Calculations on an O vacancy with extra NH, near the a-Al$_{2}$O$_{3}$/a-InGaZn$_{4}$O$_{7}$ interface (in the amorphous Al$_{2}$O$_{3}$, 0.2 Å away from interface 1) with HSE06 (remark: one site in one model; a nearby site is lower; a lower state of another sort isn't counted; a lower structure may be missing; not checked against measurements) yield an E$_{pass}$ (N$_{2}$ and H$_{2}$ molecular references, < 0 if exothermic) at E$_{F}$ = E$_{midgap}$ of amorphous InGaZn$_{4}$O$_{7}$ of 0.86 eV and a ΔE for passivation by NH$_{3}$ with H$_{2}$ released, negative if exothermic, E$_{F}$ at mid-gap of a-InGaZn$_{4}$O$_{7}$ of 1.97 eV.

Calculations on an O vacancy with added NH near the interface of HfO2/SiO2 on Si0.75Ge0.25(001) strained to Si (0.1 Å from SiO$_{2}$/Si$_{0.75}$Ge$_{0.25}$ interface 1 on the upper (001) face of Si$_{0.75}$Ge$_{0.25}$, within the amorphous SiO$_{2}$) with HISS (remark: one site in one model; not checked against measurements) yield a passivation reaction energy (negative if exothermic) exchanging atoms with N2 molecules and H2 molecules (Fermi level at mid-gap of Si0.75Ge0.25) of -2.12 eV and a passivation reaction energy (negative if exothermic) from NH3, releasing H2 (Fermi level at mid-gap of Si0.75Ge0.25) of -0.89 eV.

Calculations on an O vacancy with extra NH, near the a-Al$_{2}$O$_{3}$/a-InGaZnO$_{4}$ interface (in the amorphous Al$_{2}$O$_{3}$, 5.1 Å away from interface 1) with HISS (remark: one site in one model; a nearby site is lower; a lower state of another sort isn't counted; a lower structure may be missing; not checked against measurements) yield an E$_{pass}$ (N$_{2}$ and H$_{2}$ molecular references, < 0 if exothermic) at E$_{F}$ = E$_{midgap}$ of amorphous InGaZnO$_{4}$ of 0.92 eV and a ΔE for passivation by NH$_{3}$ with H$_{2}$ released, negative if exothermic, E$_{F}$ at mid-gap of a-InGaZnO$_{4}$ of 2.15 eV.

With HSE06, we obtain for a V_O–NH complex near the a-SiO$_{2}$/a-InGaZnO$_{4}$ interface (model 2) (in the amorphous InGaZnO$_{4}$, 0.5 Å away from interface 1) (remark: one site in one model; includes a wider rearrangement of the stack; a lower structure may be missing; not checked against measurements) an E$_{pass}$ (N$_{2}$ and H$_{2}$ molecular references, < 0 if exothermic) at E$_{F}$ = E$_{midgap}$ of amorphous InGaZnO$_{4}$ of 0.86 eV and a ΔE for passivation by NH$_{3}$ with H$_{2}$ released, negative if exothermic, E$_{F}$ at mid-gap of a-InGaZnO$_{4}$ of 1.97 eV.

With r²SCAN, we obtain for an O vacancy with extra NH, near the a-HfO$_{2}$/a-In$_{2}$O$_{3}$ interface (in the amorphous In$_{2}$O$_{3}$, 0.6 Å away from interface 1) (remark: one site in one model; a lower structure may be missing; the passivant doesn't stay bonded at the defect; includes a wider rearrangement of the stack; not checked against measurements) an E$_{pass}$ (N$_{2}$ and H$_{2}$ molecular references, < 0 if exothermic) at E$_{F}$ = E$_{midgap}$ of amorphous In$_{2}$O$_{3}$ of 0.80 eV and a ΔE for passivation by NH$_{3}$ with H$_{2}$ released, negative if exothermic, E$_{F}$ at mid-gap of a-In$_{2}$O$_{3}$ of 1.79 eV.

With HISS, we obtain for a Si dangling bond (backed by three C) with added NH2 near the interface of SiO2 on the polar faces of 4H-SiC (0.8 Å deep in 4H-SiC, interface 1, Si-face (0001) 4H-SiC/SiO$_{2}$) (remark: one site in one model; the site was built around H, so may be tight; a lower structure may be missing; the passivant also bonds to other atoms; not checked against measurements) a passivation reaction energy (negative if exothermic) exchanging atoms with N2 molecules and H2 molecules (Fermi level at mid-gap of 4H-SiC) of -1.96 eV and a passivation reaction energy (negative if exothermic) from NH3, releasing 1/2 H2 (Fermi level at mid-gap of 4H-SiC) of -0.74 eV.

Calculations on an O vacancy with added NH near the interface of Si4O5N2 on Si(001) (in the amorphous Si$_{4}$O$_{5}$N$_{2}$, 0.3 Å away from interface 1) with HISS (remark: one site in one model; not checked against measurements) yield a passivation reaction energy (negative if exothermic) exchanging atoms with N2 molecules and H2 molecules (Fermi level at mid-gap of Si) of -2.47 eV and a passivation reaction energy (negative if exothermic) from NH3, releasing H2 (Fermi level at mid-gap of Si) of -1.25 eV.

Calculations on a Si dangling bond (backed by two Si and one O) with added NH2 near the interface of HfO2 on Si(001) (0.5 Å deep in Si, interface 1, top HfO$_{2}$/Si(001) interface) with HSE06 (remark: one site in one model; the site was built around H, so may be tight; a lower structure may be missing; not checked against measurements) yield a passivation reaction energy (negative if exothermic) exchanging atoms with N2 molecules and H2 molecules (Fermi level at mid-gap of Si) of -2.49 eV and a defect passivation energy with NH$_{3}$ as the reactant and 1/2 H$_{2}$ as the byproduct (Fermi energy at the center of the silicon bandgap, negative if exothermic) of -1.38 eV.